Simulation summary

When ThSi2-type ErSi2 is calculated with hybrid DFT (HSE06) (remark: doubtful: it relaxed to a cell whose proportions differ from the given one's by over 8%), the DOS near E_F (about ±0.2 eV) is 0.808 states/eV per atom, the degree of spin polarisation around E_F is -70.16 % and the largest atomic spin magnetic moment is 2.298 μB. When K2NaH2F [Cmcm, no. 63] is calculated with r2SCAN+D4, the m_h* (harmonic average over directions) is 2.808 m0, the highest phonon frequency at q = 0 for the cell used in the calculation is 859.0 1/cm and the ΔE_mix vs. I4/mmm K3H2F and I4/mmm Na3H2F is 30.69 meV/atom. When BeAg2SiO4 [I-4, no. 82] is calculated with MACE-MPA-0 (machine-learned potential), the G_Hill is 38.04 GPa, the isotropic Young's modulus in the Voigt–Reuss–Hill (VRH) scheme is 102.9 GPa, the C11 is 181.6 GPa, the C12 is 90.63 GPa, the C13 is 94.73 GPa and the C33 is 137.3 GPa. We ran DFT-LDA on Si3C2 [Cm, no. 8] ((001) biaxial strain, ε_∥ = +1.6%, ε_⊥ = 0) and found that its DOS near E_F (about ±0.2 eV) is 0.164 states/eV per atom.